* ZrSiO4 (#13), at 3 GPa: PBE0@PBE theoretical band gap 6.2 eV; vs observed: ZrSiO4 (amorphous) at ambient pressure: band gap = 6.0 eV